Simulation summary

Calculations on a bismuth-for-tellurium substitution (BiTe) in zinc telluride with r2SCAN+rVV10 yield a Bader charge of the Bi atom (defect charge +1) of -0.17 e, a Bader charge of the Bi atom (defect charge 0) of -0.33 e and a Bader charge of the Bi atom (defect charge -1) of -0.48 e.
Calculations on a bismuth-for-indium substitution (BiIn) in ordered In$_{0.25}$Al$_{0.75}$As [P$\bar{4}$3m, #215] (an ordered alloy) with r2SCAN yield a Bader charge of the Bi atom (defect charge +2) of 0.61 e, a Bader charge of the Bi atom (defect charge +1) of 0.66 e and a Bader charge of the Bi atom (defect charge 0) of 0.70 e.
Calculations on bismuth replacing aluminum in Y₃Al₅O₁₂ garnet (Wyckoff 16a site, 6-fold coordinated by O, mean neighbour distance 1.92 Å) with r2SCAN yield a Bader charge of the Bi atom (defect charge +2) of 2.68 e, a Bader charge of the Bi atom (defect charge +1) of 2.27 e and a Bader charge of the Bi atom (defect charge 0) of 1.97 e.